Calculated properties

At the DFT-r2SCAN level, the (101) surface of Sr2ZnO3 [Pnma] (ending in Zn over O, from the bulk band edges) shows an electron affinity of 1.77 eV.

At the r2SCAN with HSE06 band edges level, a Bi antisite on the Y site in BiYO₃ [No. 161] (remark: further charges may be stable) shows a transition level above valence band (+2/0) of 1.36 eV and a transition level below conduction band (+2/0) of 2.95 eV.

At the r2SCAN with HSE06 band edges level, Si on Ge's site in α-PbO2-type GeO2 [Pbcn] shows a unpaired electrons (charge +1) of 1 and a unpaired electrons (charge 0) of 0.00.

At the DFT-r2SCAN level, a neutral Cu monovacancy in Al₃Cu₂ [No. 164] (under copper-rich conditions) shows a unrelaxed formation energy of 0.97 eV and a change of net moment of 0.0 μB.